| crystal | symmetry | system | theory | remark | ⁹¹Zr isotropic hyperfine coupling constant [MHz] |
|---|---|---|---|---|---|
| monoclinic zirconium dioxide | - | N interstitial, charge +2, spin 1/2, about C1 symmetry, nucleus: Zr with 7 O at 2.02 to 2.26 Å and 1 N at 2.61 Å, 2.61 Å from the atom with the most spin | HSE06 hybrid DFT | the isotropic part is numerically unsure by about 3 MHz; the isotropic part lacks core polarization | -8.47 |
| HfZrO4 (HZO) | Pc | Al-on-Hf substitution, polar orthorhombic phase, Hf and Zr in alternate (001) planes, charge 0, spin 1/2, about C1 symmetry, nucleus: Zr with 7 O at 2.01 to 2.40 Å, 2.4 Å from the atom with the most spin | HSE06 hybrid DFT | a lower, rearranged state exists; the isotropic part is numerically unsure by about 3 MHz; the isotropic part lacks core polarization | 5.05 |